- SrF2 (111), reaction Sr* + 2 F* + Ga(NMe2)3(g) → Sr vacancy + SrF(NMe2)(g) + GaF(NMe2)2(g) at a top Sr atom (originally bonded to 7 F), 1.29 nm² supercell: ωB97M-V//r2SCAN+rVV10 (remark: r2SCAN+rVV10 missed its lab check on which materials etch) overall reaction energy per atom removed 7.88 eV
- adatom-bearing Ni(111), reaction Ni* + 2 HCl(g) + N2H4(g) → NiCl2(N2H4)(g) + H2(g) at the added Ni atom (originally bonded to 3 Ni), 1.30 nm² supercell: r2SCAN+rVV10 (remark: not checked against measurements) overall reaction energy per atom removed -1.63 eV
- fluorinated (111) facet of bixbyite In2O3 carrying 3.4 F per square nanometre, reaction In* + 3 F* + 3 NH3(g) → In vacancy + In(NH2)3(g) + 3 HF(g) at a top In atom (originally bonded to 3 O and 3 F), 1.78 nm² supercell: r2SCAN+rVV10 (remark: this method missed its lab check on which materials etch) overall reaction energy per atom removed 8.28 eV
- fluorinated monoclinic ZrO2(-111), with 18.0 F per nm², reaction Zr* + 4 F* + 3 SiH4(g) → Zr vacancy + ZrH3F(g) + 3 SiH3F(g) at a top Zr atom (originally bonded to 6 F; already out on the surface, 6.4 Å from its lattice site), in a rebuilt form of the surface, 1.33 nm² cell: r2SCAN+rVV10 (remark: this method missed its lab check on which materials etch; the surface has many rebuilt forms, and lower ones may exist; the surface is metastable, as it has a lower form) overall reaction energy per atom removed 6.16 eV
- fluorinated rutile SnO2(110) (9.3 F/nm²), reaction Sn* + 4 F* + 4 HCOOH(g) → Sn vacancy + Sn(HCOO)4(g) + 4 HF(g) at a top Sn atom (originally bonded to 5 O and 1 F), 1.29 nm² supercell: HSE06-D3(BJ)//r2SCAN+rVV10 (remark: r2SCAN+rVV10 missed its lab check on which materials etch; sensitive to the slab's thickness) overall reaction energy per atom removed 5.44 eV
- SnF4 (001), reaction Sn* + 4 F* + 2 Htfac(g) → Sn vacancy + SnF2(tfac)2(g) + 2 HF(g) (tfac = trifluoroacetylacetonate) at a top Sn atom (originally bonded to 6 F), 1.65 nm² supercell: RPBE//r2SCAN+rVV10 (remark: r2SCAN+rVV10 missed its lab check on which materials etch) overall reaction energy per atom removed 1.47 eV
- (01-12) GaF3 at the fivefold site, reaction Ga* + 3 F* + 2 Zn(C2H5)2(g) → Ga vacancy + GaF(C2H5)2(g) + 2 ZnF(C2H5)(g) at a top Ga atom (originally bonded to 5 F), 2.01 nm² supercell: ωB97M-V//r2SCAN+rVV10 (remark: r2SCAN+rVV10 missed its lab check on which materials etch) overall reaction energy per atom removed 3.65 eV
- LaCl3 (10-10), reaction La* + 3 Cl* + 2 PF3(g) → La vacancy + LaCl3(PF3)2(g) at a top La atom (originally bonded to 8 Cl), 1.96 nm² supercell: r2SCAN+rVV10 (remark: not checked against measurements) overall reaction energy per atom removed 4.05 eV
- CoF2(110), reaction Co* + 2 F* + Hhfac(g) → Co vacancy + CoF(hfac)(g) + HF(g) at a top Co atom (originally bonded to 5 F), 1.25 nm² cell: rev-vdW-DF2//r2SCAN+rVV10 (remark: r2SCAN+rVV10 missed its lab check on which materials etch; its electronic state is in doubt) overall reaction energy per atom removed 2.47 eV
- CdF2(111), reaction Cd* + 2 F* + H2(g) → Cd vacancy + CdHF(g) + HF(g) at a top Cd atom (originally bonded to 7 F), 1.50 nm² cell: ωB97M-V//r2SCAN+rVV10 (remark: r2SCAN+rVV10 missed its lab check on which materials etch) overall reaction energy per atom removed 4.61 eV
- LaF3 (bulk) [P-3c1], etch reaction LaF3(s) + 3 Htfac(g) → La(tfac)3(g) + 3 HF(g) (tfac = trifluoroacetylacetonate): HSE06-D3(BJ)//r2SCAN+rVV10 (remark: only r2SCAN+rVV10 has a lab check's verdict) overall reaction energy per atom removed 3.37 eV
- MgO (bulk) [Fm-3m], etch reaction MgO(s) + 2 HCl(g) + PEt3(g) → MgCl2(PEt3)(g) + H2O(g): HSE06-D3(BJ)//r2SCAN+rVV10 (remark: only r2SCAN+rVV10 has a lab check's verdict) overall reaction energy per atom removed 0.29 eV
- YF3 (010), reaction Y* + 3 F* + 2 Si(CH3)3(OCH3)(g) → Y vacancy + YF(OCH3)2(g) + 2 SiF(CH3)3(g) at a top Y atom (originally bonded to 8 F), 1.66 nm² supercell: HSE06-D3(BJ)//r2SCAN+rVV10 (remark: r2SCAN+rVV10 missed its lab check on which materials etch) overall reaction energy per atom removed 6.03 eV
- 6-fold site of α-AlF3(01-12), reaction Al* + 3 F* + 3 CH3COOH(g) → Al vacancy + Al(CH3COO)3(g) + 3 HF(g) at a top Al atom (originally bonded to 6 F), 1.92 nm² supercell: RPBE//r2SCAN+rVV10 (remark: r2SCAN+rVV10 missed its lab check on which materials etch) overall reaction energy per atom removed 3.49 eV
- bulk PbF2 [Fm-3m], etch reaction PbF2(s) + HCOOH(g) → PbF(HCOO)(g) + HF(g): rev-vdW-DF2//r2SCAN+rVV10 (remark: only r2SCAN+rVV10 has a lab check's verdict) overall reaction energy per atom removed 2.06 eV
- a-HfOF2, reaction Hf* + 4 F* + pyridine(g) → Hf vacancy + HfF4(py)(g) (py = pyridine) at a top Hf atom (originally bonded to 6 F), 1.39 nm² supercell: r2SCAN+rVV10 (remark: not checked against measurements; one site of one small amorphous model) overall reaction energy per atom removed 1.75 eV
- amorphous SiO2 presenting 1.4 free OH per nm², reaction Si* + 4 iPrOH(g) → Si vacancy holding 4 H + Si(OiPr)4(g) at a top Si atom (originally bonded to 4 O), 1.45 nm² supercell: HSE06-D3(BJ)//r2SCAN+rVV10 (remark: r2SCAN+rVV10 missed its lab check on which materials etch; a state may be metastable; another Si also takes a fifth neighbour, which the equation doesn't show; one patch of a glass that a learned potential made; the site is in a strained three-membered ring; the surface is metastable, as it has a lower form) overall reaction energy per atom removed -2.59 eV
- CaF2 (bulk) [Fm-3m], etch reaction CaF2(s) + H2(g) → CaHF(g) + HF(g): r2SCAN+rVV10 overall reaction energy per atom removed 6.90 eV
- PdCl2 (bulk) [Pnnm], etch reaction PdCl2(s) + 2 CH3OH(g) → Pd(OCH3)2(g) + 2 HCl(g): HSE06-D3(BJ)//r2SCAN+rVV10 (remark: only r2SCAN+rVV10 has a lab check's verdict) overall reaction energy per atom removed 4.46 eV
- amorphous ZrF4, reaction Zr* + 4 F* + 3 HI(g) → Zr vacancy + ZrFI3(g) + 3 HF(g) at a top Zr atom (originally bonded to 6 F), 1.39 nm² cell: HSE06-D3(BJ)//r2SCAN+rVV10 (remark: r2SCAN+rVV10 missed its lab check on which materials etch; one site of one small amorphous model) overall reaction energy per atom removed 3.35 eV
- ZnF2(110), reaction Zn* + 2 F* + 2 PMe3(g) → Zn vacancy + ZnF2(PMe3)2(g) at a top Zn atom (originally bonded to 5 F), 1.65 nm² cell: rev-vdW-DF2//r2SCAN+rVV10 (remark: not checked against measurements) overall reaction energy per atom removed 1.35 eV
- (01-12) FeF3 at the fivefold site, reaction Fe* + 3 F* + 2 Hhfac(g) → Fe vacancy + FeF(hfac)2(g) + 2 HF(g) at a top Fe atom (originally bonded to 5 F), 1.33 nm² supercell: rev-vdW-DF2//r2SCAN+rVV10 (remark: r2SCAN+rVV10 missed its lab check on which materials etch) overall reaction energy per atom removed 2.91 eV
- a-HfF4, reaction Hf* + 4 F* + 3 H(Me2amd)(g) → Hf vacancy + HfF(Me2amd)3(g) + 3 HF(g) (Me2amd = N,N'-dimethylacetamidinate) at a top Hf atom (originally bonded to 6 F), 1.39 nm² supercell: RPBE//r2SCAN+rVV10 (remark: r2SCAN+rVV10 missed its lab check on which materials etch; one site of one small amorphous model) overall reaction energy per atom removed 3.10 eV
- β-ZrF4 (-111) facet, reaction Zr* + 4 F* + 2 H(Me2amd)(g) → Zr vacancy + ZrF2(Me2amd)2(g) + 2 HF(g) (Me2amd = N,N'-dimethylacetamidinate) at a top Zr atom (originally bonded to 6 F), 1.80 nm² supercell: RPBE//r2SCAN+rVV10 (remark: r2SCAN+rVV10 missed its lab check on which materials etch) overall reaction energy per atom removed 1.94 eV
- MnCl2 (10-14), reaction Mn* + 2 Cl* + CNCH3(g) → Mn vacancy + MnCl2(CNCH3)(g) at a top Mn atom (originally bonded to 5 Cl), 1.58 nm² supercell: RPBE//r2SCAN+rVV10 (remark: not checked against measurements) overall reaction energy per atom removed 0.30 eV
- CoCl2(10-14) with one added CoCl2 unit, reaction Co* + 2 Cl* + en(g) → CoCl2(en)(g) (en = ethylenediamine) at the added Co atom (originally bonded to 4 Cl), 1.49 nm² cell: r2SCAN+rVV10 (remark: not checked against measurements) overall reaction energy per atom removed -0.78 eV
- fluorinated α-Al2O3(0001), with 15.3 F per nm², reaction Al* + 3 F* + 2 NH3(g) → Al vacancy + AlF(NH2)2(g) + 2 HF(g) at a top Al atom (originally bonded to 3 O and 3 F), 1.37 nm² cell: RPBE//r2SCAN+rVV10 (remark: r2SCAN+rVV10 missed its lab check on which materials etch) overall reaction energy per atom removed 4.31 eV
- (100) ScF3 at the fivefold site, reaction Sc* + 3 F* + Hdmae(g) → Sc vacancy + ScF2(dmae)(g) + HF(g) (dmae = 2-dimethylaminoethoxide) at a top Sc atom (originally bonded to 5 F), 1.62 nm² supercell: rev-vdW-DF2//r2SCAN+rVV10 (remark: r2SCAN+rVV10 missed its lab check on which materials etch; includes a rearrangement of the surface; the vacancy's form may be peculiar to r2SCAN+rVV10) overall reaction energy per atom removed 4.61 eV
- anatase TiO2(101) fluorinated to 10.3 F per nm², reaction Ti* + 4 F* + 3 SiI4(g) → Ti vacancy + TiFI3(g) + 3 SiFI3(g) at a top Ti atom (originally bonded to 4 O and 2 F), 1.16 nm² supercell: r2SCAN+rVV10 (remark: this method missed its lab check on which materials etch) overall reaction energy per atom removed 2.79 eV
- InF3 (01-12), reaction In* + 3 F* + PEt3(g) → In vacancy + InF3(PEt3)(g) at a top In atom (originally bonded to 6 F), 1.17 nm² supercell: r2SCAN+rVV10 (remark: not checked against measurements) overall reaction energy per atom removed 3.13 eV